Si5C7 in Amm2, at 1.5 GPa by rev-vdW-DF2 -> longest C–neighbour distance in the first coordination sphere 1.759 angstrom, change in cell volume -4.912 %
monoclinic Nb6C5, -1.2% (001) biaxial strain by PBEsol -> longest C–neighbour distance in the first coordination sphere 2.236 angstrom, strain along the (001) plane normal 0.832 %
CSi7 in Amm2, +0.5% uniaxial strain along [010] by PBEsol -> longest C–neighbour distance in the first coordination sphere 2.113 angstrom, average transverse strain -0.137 %
SiGeC14 in Imm2, +3% biaxial strain in the (001) plane by PBE -> longest C–neighbour distance in the first coordination sphere 1.826 angstrom, strain along the (001) plane normal -1.041 %
Sn2CSi5 in Cmm2, -2% uniaxial strain along [100] by PBEsol -> longest C–neighbour distance in the first coordination sphere 1.964 angstrom, average transverse strain 0.659 %
monoclinic Si2GeC in No. 8, uniaxial [010] strain of +1% by PBEsol -> longest C–neighbour distance in the first coordination sphere 2.041 angstrom, average transverse strain -0.309 %
monoclinic GeC3O8 in No. 5, uniaxial [100] strain of +3% by r²SCAN -> longest C–neighbour distance in the first coordination sphere 1.477 angstrom, average transverse strain -0.710 %
monoclinic GeSi9C4 in No. 8, +0.5% (100) biaxial strain by r²SCAN -> longest C–neighbour distance in the first coordination sphere 2.061 angstrom, strain along the (100) plane normal -0.204 %
orthorhombic Si7C6Ge in No. 44, uniaxial [001] strain of -0.8% by PBE -> longest C–neighbour distance in the first coordination sphere 2.000 angstrom, average transverse strain 0.244 %
monoclinic Ta3Mo2VC6 in No. 6, -4.5% (100) biaxial strain by PBE -> longest C–neighbour distance in the first coordination sphere 2.378 angstrom, strain along the (100) plane normal 4.091 %
monoclinic GeSi3C3Sn in No. 6, at 7.5 GPa by LDA -> longest C–neighbour distance in the first coordination sphere 1.915 angstrom, change in cell volume -4.487 %
monoclinic Ta2TiC3 in No. 12, uniaxial [100] strain of -1.5% by PBEsol -> longest C–neighbour distance in the first coordination sphere 2.229 angstrom, average transverse strain 0.291 %
monoclinic Zr3Ti3C2N4 in No. 8, uniaxial [010] strain of +1% by r²SCAN -> longest C–neighbour distance in the first coordination sphere 2.308 angstrom, average transverse strain -0.222 %
α-Nb2C in No. 62, +0.75% (001) biaxial strain by PBEsol -> longest C–neighbour distance in the first coordination sphere 2.228 angstrom, strain along the (001) plane normal -0.515 %
monoclinic TiTa4NbC6 in No. 8, uniaxial [010] strain of -1.5% by PBE -> longest C–neighbour distance in the first coordination sphere 2.275 angstrom, average transverse strain 0.357 %
monoclinic SnSi5C6 in No. 6, -0.75% (001) biaxial strain by PBEsol -> longest C–neighbour distance in the first coordination sphere 2.129 angstrom
orthorhombic Ta3WVC5 in No. 44, +2% (001) biaxial strain by PBEsol -> longest C–neighbour distance in the first coordination sphere 2.230 angstrom, strain along the (001) plane normal -1.348 %
orthorhombic SrYCo4C4 in No. 22 by PBEsol -> longest C–neighbour distance in the first coordination sphere 1.974 angstrom
monoclinic TaNb2CO2 in No. 8, uniaxial [010] strain of +0.5% by PBE -> longest C–neighbour distance in the first coordination sphere 2.291 angstrom, average transverse strain -0.128 %
orthorhombic CO2 in No. 46, -1% (010) biaxial strain by PBEsol -> longest C–neighbour distance in the first coordination sphere 1.403 angstrom, strain along the (010) plane normal 1.322 %
Ta3WC2N2 in Cm, +2.4% biaxial strain in the (100) plane by PBE -> longest C–neighbour distance in the first coordination sphere 2.292 angstrom, strain along the (100) plane normal -0.723 %
orthorhombic ZrTaC2 in No. 25, -2.25% (001) biaxial strain by PBEsol -> longest C–neighbour distance in the first coordination sphere 2.335 angstrom, strain along the (001) plane normal 1.378 %
CsCNS in Pnma by PBEsol -> longest C–neighbour distance in the first coordination sphere 1.192 angstrom
monoclinic IrCS4 in No. 14, uniaxial [100] strain of -1.5% by PBEsol -> longest C–neighbour distance in the first coordination sphere 1.570 angstrom, average transverse strain 0.171 %